First-principles data

| formula | space group | theory | remark | mean mobility of electrons over crystal directions at 300 K [cm²/Vs] | mobility of electrons within the basal plane at T = 300 K [cm²/Vs] | mobility of electrons parallel to the c axis at T = 300 K [cm²/Vs] | Tr(μh)/3 at T = 300 K [cm²/Vs] | in-plane (ab) hole mobility at 300 K [cm²/Vs] | hole mobility parallel to c at T = 300 K [cm²/Vs] |
|---|---|---|---|---|---|---|---|---|---|
| NaYSeTe | #160 | PBEsol on HSE06 bands + SOC | doubtful | 39.84 | 43.75 | 32.02 | 44.60 | 61.77 | 10.25 |